Simulation summary

gamma-calcium orthosilicate (Pnma, #62) by HSE06 => calculated E_gap 5.93 eV